Calculated properties

tetragonal MoCr₇ (I4/mmm, tetragonal), 6 GPa by MACE-MPA-0 (machine-learned potential) -> V/N 12 Å3/atom
rhombohedral Y₂Ru₃Cu (R3̄m, rhombohedral), +1.2% equibiaxial strain in (0001) by PET-MAD-S 1.6 (machine-learned potential) -> V/N 18 Å3/atom
monoclinic Hg₂Sn₂P₃Sb (C2, monoclinic) by DFT (PBEsol) -> V/N 27 Å3/atom
rhombohedral Ir₂CuAl₄ (R3̄m, rhombohedral) by r2SCAN meta-GGA -> V/N 15 Å3/atom